Calculated properties

Q: What does r2SCAN+rVV10 give for one Hf atom on free-standing monolayer h-BN with a 21.8° tilt boundary of pentagons and heptagons, with N-N bonds (at the transition state for passing through) (remark: the highest hop lies on one face, not in the crossing)?
A: The z (mid-plane of the sheet = 0) is 1.86 angstrom, the Bader charge of Hf is 0.68 e, the Hirshfeld moment on Hf is 0.09 Bohr magnetons, the M_tot is 0.0 Bohr magnetons, the shortest Hf-N distance is 2.11 angstrom and the shortest Hf-B distance is 2.39 angstrom.